Within RPBE, diffusion of the Ti self-interstitial along the (113) twin boundary in C54 TiSi2 (lattice parameters labelled so that a < b < c) (remark: not checked against measurements) is found to have a segregation energy from the same defect in bulk TiSi2 (negative if bound) of -2.87 eV.